Simulation summary

When grain-boundary diffusion of Bi along the Σ11 (113)[1-10] symmetric tilt boundary of fcc Ir is calculated with DFT-r2SCAN (remark: this method missed its lab check), the energy of the substitutional Bi above the most stable state of Bi there is 0.23 eV and the energy of the pair of substitutional Bi and a vacancy on Ir sites above the most stable state of Bi there is 0.00 eV.